First-principles data

We ran rev-vdW-DF2 on the sublimation Al2(C4H11OSi)2(CH2SiMe3)4(s) → Al2(C4H11OSi)2(CH2SiMe3)4(g) (C4H11OSi has SMILES C[Si](C)(C)C[O-], CH2SiMe3 has SMILES C[Si](C)(C)[CH2-]) (hypothetical molecular crystal isostructural with its gallium counterpart, space group P-1, 2 formula units per primitive cell) (remark: this method missed its lab check on differences between like compounds; this functional's sublimation energies depend on the pseudopotentials) and found that its energy of sublimation in the static-lattice approximation is 170.3 kJ mol⁻¹, its enthalpy of sublimation at 298 K is 166.9 kJ mol⁻¹, its static sublimation energy without molecular relaxation is 178.6 kJ mol⁻¹ and its monomer relaxation energy E(optimized) − E(crystal geometry) is -8.4 kJ mol⁻¹.
When solid Fe(C5H4Br)(C5H5) (C5H4Br has SMILES Brc1ccc[cH-]1) (molecular solid, P21/c, 8 f.u. per primitive cell) is calculated with r2SCAN-D4//rev-vdW-DF2 (remark: the same calculation in rev-vdW-DF2 missed its lab check on differences between like compounds), the energy of sublimation in the static-lattice approximation is 78.8 kJ mol⁻¹, the heat of sublimation at 298 K (approximated as static energy − 2RT) is 73.8 kJ mol⁻¹ and the D4 vdW part of the vibrationless sublimation energy is 49.6 kJ mol⁻¹.